Q: What does GGA-PBEsol give for AlCo5 [Cmmm, No. 65] (remark: without LO-TO splitting)?
A: The highest phonon wavenumber at q = 0 (without LO–TO splitting) is 356 1/cm.

Task: estimate the r2SCAN meta-GGA result for PbNa2GeSe4 [Cm, No. 8] ((010)-plane biaxial strain: +2.25%, cell clamped out of plane) (remark: without LO-TO splitting).
Answer: highest phonon wavenumber at q = 0 (without LO–TO splitting) 270 1/cm